trigonal ordered Mg0.5Cd0.5BeS2 [P3m1] / GGA-PBEsol / elastic-constant Debye temperature T_D 321.9 K
tetragonal NbRu3 [I4/mmm] / optB88-vdW / theoretical band gap 0.00 eV [experimental value: NbRu3 (phase not stated): band gap = 0 eV (a metal, no gap)]
trigonal MgAg2C2O6 [P-3] / rev-vdW-DF2 / volume per atom 12.0 Å³/atom
Na2IrF6 [P-31m], at 10 GPa / DFT-LDA (remark: doubtful: it relaxed to a cell whose proportions differ from the given one's by over 8%) / volume per atom 10.8 Å³/atom